formula	space group	system	method	remark	result
orthorhombic VBiO4(011) surface	-	terminated by BiO (out of BiVO2) over O, VO (out of BiVO2) and O	r²SCAN	-	mean of the two principal surface stresses (tension positive) 0.3 N/m
α-quartz SiO2	-	nearest-neighbor C_O–C_O pair	HSE	the host may rearrange around C_O–C_O(+2)	E(0/2+) - E_VBM 2.06 eV; E_CBM - E(0/2+) 5.72 eV
TiAs2O7	C2/c	As_i	HSE	-	E(3+/5+) - E_VBM 1.45 eV; E_CBM - E(3+/5+) 3.13 eV; E(+/3+) - E_VBM 3.02 eV; E_CBM - E(+/3+) 1.56 eV
In5Ti2(110) surface	P4/mbm	terminated by TiIn2 over 2 In	r²SCAN	-	site-projected magnetic moment of the outermost Ti atoms 1.35 μ_B
WMg3N4	Pmn2_1	N_W, optimal growth conditions for forming the defect	r2SCAN with HSE06 band edges	-	midgap formation energy 7.77 eV
NiZn2O4	Imma	-	r²SCAN	-	local magnetic moment on Ni 0.12 μ_B
GeAsSe	C2/m	Sb on Se's site	r2SCAN+rVV10 with HSE06 band edges	-	E(0/+) - E_VBM 0.52 eV; E_CBM - E(0/+) 0.56 eV
CaNbO3	Pnma	(100) surface, ending in 2 O over Ca	r²SCAN	-	specific surface energy 1.43 J/m²
SnGa4Sb2Se	I-42m	Sb_Se, optimal growth conditions for forming the defect	r2SCAN+rVV10 with HSE06 band edges	-	defect formation energy of the 0 charge state for EF at the valence band edge 0.23 eV; defect formation energy of the -1 charge state for EF at the valence band edge 0.25 eV
VGaSe3	P2_1/m	-	r2SCAN+rVV10	-	computed smallest direct gap 0.63 eV
pre-perovskite TiPbO3	-	Pb_Ti	r2SCAN with HSE06 band edges	further charges may be stable	E(2-/0) - E_VBM 2.23 eV; E_CBM - E(2-/0) 1.28 eV
YCoSn	Pnma	(100) surface, ending in Y over Co	r²SCAN	-	outward relaxation of surface Y atoms relative to the slab center -0.25 Å